PtSr₂H₆ (Cmce, #64)
functional: r2SCAN shifted to the HSE06 gap
a-axis refractive index at 589 nm: 2.26
refractive index at 589 nm for light polarized along b: 5.53
refractive index nc at 589 nm: 5.53

BeCoNpP₂ (I4̄m2, #119)
functional: r²SCAN
spontaneous magnetization: 0.60 T
Fermi-level spin polarization: -5 %

PtK₂RbO₂ (Pnnm, #58)
functional: r²SCAN
mean atomic volume: 23.2 Å3/atom

SmRu2CP (Cmcm)
functional: HSE06
remark: 4f levels left out
computed band-gap energy: 0.00 eV

ZnCoBaP (P4/nmm, #129)
functional: r2SCAN+rVV10
ΔHf: -0.57 eV atom⁻¹

Cr5GeB2 (I4/mcm)
functional: r²SCAN
2p orbital population per B atom (occupied states): 2.6
mean energy of the filled boron 2p states measured from the Fermi level: -4.41 eV

ZrCr₂SbO₈ (Cmmm, #65)
functional: r2SCAN+U
Cr 3d projected DOS at the Fermi level (states/eV per Cr atom): 0.81
Zr 4d projected DOS at the Fermi level (states/eV per Zr atom): 0.066
Sb 5s projected DOS at the Fermi level (states/eV per Sb atom): 0.004
Sb 5p projected DOS at the Fermi level (states/eV per Sb atom): 0.015
O 2p projected DOS at the Fermi level (states/eV per O atom): 0.21

Sc₆SiBi₂ (P6̄2m, #189)
functional: r²SCAN
modulus of the Sc atomic spin moment with SO coupling: 0.36 Bohr magnetons
total spin magnetization with SOC: 3.90 μB per formula unit

PdCdNa₂F₆ (P2₁/c, #14)
functional: r²SCAN
E_hull: 66 meV per atom
crystal binding energy relative to isolated atoms: 3.58 eV atom⁻¹
crystal density: 4.39 g/cm3

Al₂MgSc (P4/mmm, #123)
functional: r²SCAN
bare intraband plasma frequency ħω_p: 5.12 eV
lowest principal unscreened plasma frequency: 5.07 eV
lowest-energy plasmon: 14.24 eV
plasmonic quality factor −ε1/ε2 at 633 nm: 0.08
solar absorptivity of the opaque material: 41 %
visible light transmission (VLT) through a 10 nm film: 18 %

NbPt5Cu (P4/mmm)
functional: r²SCAN
DOS at the Fermi level: 0.88 per eV per atom

CuPd₆W (P4/mmm, #123)
functional: r²SCAN
CIELAB lightness: 87
CIELAB red-green coordinate a*: 0.00
b* value: 2
colour coordinate C* (CIELAB): 2